Calculated properties

At the DFT (PBE) level, a (0001)-oriented Co3Ir surface in P63/mmc (8.2 Å film) shows a net spin moment of 1.4 μ_B/atom.
At the PBE+rVV10L level, a (110)-oriented film of cobalt (Co) (about 8 Å thick) shows a net spin moment of 1.7 μ_B/atom.
At the DFT (PBEsol) level, a (0 0 1)-oriented bcc iron surface (17.0 Å film) shows a net spin moment of 2.3 μ_B/atom.
According to DFT (PBE), CaMgTi4O8 in Amm2 has a net spin moment of 0.0 μ_B/atom.
At the DFT (PBE) level, a (0001)-oriented film of Pt2Ni (about 13 Å thick ({111} on the underlying cubic axes), with Pd for the outermost Pt) (remark: doubtful) shows a net spin moment of 0.5 μ_B/atom.
At the DFT (PBE) level, a (1 1 0)-oriented L10 iron palladium surface (7.7 Å film) shows a net spin moment of 1.7 μ_B/atom.
According to DFT (PBE), a (1 1 0)-oriented L10 NiPt surface (3.8 Å film) has a net spin moment of 0.6 μ_B/atom.
At the DFT (PBEsol) level, a (0 0 1)-oriented lacunar spinel Mo4GaS8 surface in F-43m (4.8 Å film) shows a net spin moment of 0.0 μ_B/atom.
At the optB86b-vdW level, the (11-20) surface of CoCu in P-6m2 (8.6 Å film) shows a net spin moment of 0.8 μ_B/atom.
According to DFT (PBEsol), the (110) surface of Ni in Fm-3m (8.6 Å film) has a net spin moment of 0.7 μ_B/atom.
According to r2SCAN meta-GGA, BaSrSbVO6 in F-43m has a net spin moment of 0.2 μ_B/atom.
According to PBE+D3(BJ), a sheet of FeVS2Te2 in Cm (1 layer) has a net spin moment of 0.1 μ_B/atom.
At the DFT-LDA level, the (10-10) facet of cobalt aluminide (CoAl) in R-3m (6.3 Å film) shows a net spin moment of 0.2 μ_B/atom.
At the DFT (PBE) level, a (0 0 1)-oriented FeSi-type chromium monosilicide surface (6.9 Å film) (remark: doubtful) shows a net spin moment of 0.0 μ_B/atom.
At the optB88-vdW level, TiVO4 in Pc shows a net spin moment of 0.2 μ_B/atom.
At the r2SCAN meta-GGA level, a (10-10)-oriented film of zinc oxide (ZnO) (about 14 Å thick, with Ni for the outermost Zn) shows a net spin moment of 0.2 μ_B/atom.
According to DFT-LDA, ZrVS2Se2 in Pm has a net spin moment of 0.2 μ_B/atom.
At the DFT-LDA level, CdI2-type manganese(II) iodide (remark: not the ground state) shows a net spin moment of 1.7 μ_B/atom.
At the LDA (VWN) level, a freestanding sheet of iron(II) iodide (FeI2) in P-3m1 (3 layers) (remark: not the ground state) shows a net spin moment of 1.3 μ_B/atom.
According to r2SCAN meta-GGA, a (1 1 0)-oriented Fe4Ni surface in I4/m (13.3 Å film) has a net spin moment of 2.4 μ_B/atom.
At the DFT (PBEsol) level, a (1 1 0)-oriented NaCl-type gadolinium nitride surface (8.7 Å film) shows a net spin moment of 3.5 μ_B/atom.
According to rVV10+U, CsRbNi2Cl6 in P-6m2 has a net spin moment of 0.4 μ_B/atom.
In the lab, GdCo5 (P6/mmm) shows a saturation moment per atom of 0.267 μB (CaCu5 type, 4.2 K). According to DFT (PBEsol), CaCu5-type GdCo5 (remark: not the ground state) has a net spin moment of 2.3 μ_B/atom.
Experimentally, Fe3Si (Fm-3m) has a saturation moment per atom of 1.15 μB (D0_3, polycrystal, 300 K, MPMS magnetometry). According to DFT (PBE), D03 triiron silicide has a net spin moment of 1.2 μ_B/atom.
At the vdW-DF level, CsCl-type cobalt monosilicide in Pm-3m shows a net spin moment of 0.2 μ_B/atom.
At the PBE+D3(BJ) level, a freestanding sheet of MnCo2O6 in C2/m (2 layers) shows a net spin moment of 0.5 μ_B/atom.
At the DFT (PBEsol) level, a (11-20)-oriented MnCu surface in R-3m (9.0 Å film) (remark: not the ground state) shows a net spin moment of 1.8 μ_B/atom.
At the DFT-LDA level, a (1 1 0)-oriented L10 CoNi surface (3.4 Å film) shows a net spin moment of 1.2 μ_B/atom.
At the DFT (PBEsol) level, a (0 1 0)-oriented Mn2PAs surface in Pmc21 (17.7 Å film) shows a net spin moment of 0.8 μ_B/atom.
At the r2SCAN meta-GGA level, VSnS3Se in P21/m shows a net spin moment of 0.2 μ_B/atom.
At the DFT (PBEsol) level, rock-salt MnO in Fm-3m (remark: not the ground state) shows a net spin moment of 2.3 μ_B/atom.
According to DFT (PBEsol), a (10-10)-oriented PdNi surface in R-3m (5.4 Å film) has a net spin moment of 0.6 μ_B/atom.